Calculated properties

Q: What does HSE06 give for TiVO4 [I-4m2] (+3.6% uniaxial strain along [001])?
A: The net magnetic moment μ is 0.17 Bohr magnetons per atom.